compound  symmetry  system  functional  result  experimental value
LiZn₂AlSe₄  I-42m  -  r2SCAN meta-GGA  ρ 4.37 g/cc; energy relative to competing phases 6 meV per atom; E_coh 3.33 eV per atom  -
Sr₃Au₁₁  Immm  -  r2SCAN meta-GGA  ρ 12.93 g/cc; energy relative to competing phases 10 meV per atom; E_coh 3.61 eV per atom; electronic density of states at the Fermi level N(E_F) 0.23 per eV per atom  -
Co7Ni2  P-31m  -  r2SCAN meta-GGA  ρ 9.15 g/cc; energy relative to competing phases 32 meV per atom; E_coh 4.70 eV per atom; electronic density of states at the Fermi level N(E_F) 0.89 per eV per atom  -
Bi₁₆Ni₇VO₄₈  C2/m  -  r²SCAN+U  ρ 8.30 g/cc; energy relative to competing phases 36 meV per atom; electronic density of states at the Fermi level N(E_F) 0.05 per eV per atom  -
scheelite-type YAsO₄  -  -  r2SCAN meta-GGA  ρ 5.41 g/cc; energy relative to competing phases 7 meV per atom; E_coh 5.67 eV per atom  YAsO4 (chernovite, I41/amd): density 4.866 g/cm³ (single crystal, calculated from X-ray cell)
FeSbS  P21/c  -  r2SCAN meta-GGA  ρ 7.05 g/cc; energy relative to competing phases 114 meV per atom; E_coh 3.64 eV per atom  density 6.95 g/cm³ (arsenopyrite type, 298 K, X-ray density)
Co₇NiSi₁₆  Fm-3m  -  DFT (PBEsol)  ρ 5.08 g/cc; energy relative to competing phases -1 meV per atom; electronic density of states at the Fermi level N(E_F) 0.32 per eV per atom  -
Ba₂HgO₃  R-3m  -  r2SCAN meta-GGA  ρ 6.38 g/cc; energy relative to competing phases 8 meV per atom; E_coh 4.27 eV per atom  -
Tb2Rh3Ge  R-3m  -  r2SCAN meta-GGA  ρ 10.99 g/cc; energy relative to competing phases -26 meV per atom; electronic density of states at the Fermi level N(E_F) 0.51 per eV per atom  -
CuAl₃P₂Se₂  P-4m2  -  r2SCAN meta-GGA  ρ 3.59 g/cc; energy relative to competing phases 6 meV per atom; E_coh 4.06 eV per atom  -
K₆OTe₂  P-3m1  -  r²SCAN+rVV10  ρ 2.93 g/cc; energy relative to competing phases -31 meV per atom; E_coh 2.73 eV per atom  -
Cd3Te2Se  Imm2  -  r²SCAN+rVV10  ρ 5.73 g/cc; E_coh 2.53 eV per atom  -
Ba₄Sb₃  I-43d  -  r²SCAN+rVV10  ρ 5.33 g/cc; energy relative to competing phases 31 meV per atom; E_coh 3.75 eV per atom; electronic density of states at the Fermi level N(E_F) 1.10 per eV per atom  -
NaTa₃O₈  P2₁/m  -  r2SCAN meta-GGA  ρ 6.18 g/cc; energy relative to competing phases 164 meV per atom; E_coh 6.83 eV per atom  -
HfSe₃  P2₁/m  -  r²SCAN+rVV10  ρ 7.30 g/cc; energy relative to competing phases -14 meV per atom; E_coh 4.87 eV per atom  -
TmBi₂O₄Br  P4/mmm  -  r2SCAN meta-GGA  ρ 8.87 g/cc; energy relative to competing phases -59 meV per atom  -
Y₄TiN₄  R-3m  -  r2SCAN meta-GGA  ρ 5.53 g/cc; energy relative to competing phases 161 meV per atom; E_coh 6.09 eV per atom; electronic density of states at the Fermi level N(E_F) 0.45 per eV per atom  -
SrPb₃S₄  R-3m  -  optB86b-vdW  ρ 6.52 g/cc; energy relative to competing phases 13 meV per atom  -
Cu₄CdGe₂S₇  Cc  -  r2SCAN meta-GGA  ρ 4.56 g/cc; energy relative to competing phases 16 meV per atom; E_coh 3.68 eV per atom  -
Y2(SO4)3  R-3c  -  r2SCAN meta-GGA  ρ 2.66 g/cc; energy relative to competing phases -106 meV per atom; E_coh 5.33 eV per atom  Y2(SO4)3 (phase not stated): density 2.61 g/cm³
Ti5Se4  I4/m  no spin  r2SCAN meta-GGA  ρ 5.63 g/cc; E_coh 4.90 eV per atom; electronic density of states at the Fermi level N(E_F) 0.744 per eV per atom  -
Ca7AgPt24O48  Cmmm  -  r2SCAN meta-GGA  ρ 10.23 g/cc; energy relative to competing phases -3 meV per atom; E_coh 4.79 eV per atom; electronic density of states at the Fermi level N(E_F) 0.14 per eV per atom  -
LaB3O6  C2/c  -  r2SCAN meta-GGA  ρ 4.21 g/cc; energy relative to competing phases 5 meV per atom; E_coh 6.90 eV per atom  density 4.2 g/cm³ (single crystal, X-ray density, X-ray diffraction)
Ca3Co4Ga4  I-43m  -  r2SCAN meta-GGA  ρ 5.25 g/cc; energy relative to competing phases 72 meV per atom; E_coh 3.61 eV per atom; electronic density of states at the Fermi level N(E_F) 0.28 per eV per atom  -
LiLa₂FeO₆  R-3  -  r²SCAN+U  ρ 6.43 g/cc; energy relative to competing phases -28 meV per atom  -
Mn3B2  P4/mbm  -  r2SCAN meta-GGA  ρ 7.00 g/cc; energy relative to competing phases 78 meV per atom; E_coh 4.71 eV per atom; electronic density of states at the Fermi level N(E_F) 0.58 per eV per atom  -
Na₃AgS₂  Ibam  -  r2SCAN meta-GGA  ρ 2.89 g/cc; energy relative to competing phases -6 meV per atom; E_coh 3.03 eV per atom  -
Ag₂CdSnSe₂S₂  C2  -  r²SCAN+rVV10  ρ 5.39 g/cc; energy relative to competing phases 20 meV per atom; E_coh 3.23 eV per atom  -
Zr₂AlGe  P2₁/m  -  r2SCAN meta-GGA  ρ 6.08 g/cc; energy relative to competing phases 23 meV per atom; E_coh 5.47 eV per atom; electronic density of states at the Fermi level N(E_F) 0.44 per eV per atom  -
Sc₂GeTe₄  C2/m  -  r2SCAN meta-GGA  ρ 5.31 g/cc; energy relative to competing phases 53 meV per atom; E_coh 3.99 eV per atom  -
Ga3BN4  Cm  -  r²SCAN+rVV10  ρ 5.80 g/cc; energy relative to competing phases 259 meV per atom; E_coh 4.95 eV per atom  -
Ca₂GeS₄  Pnma  -  r2SCAN meta-GGA  ρ 2.62 g/cc; energy relative to competing phases -30 meV per atom; E_coh 4.45 eV per atom  density 2.58 g/cm³ (orthorhombic)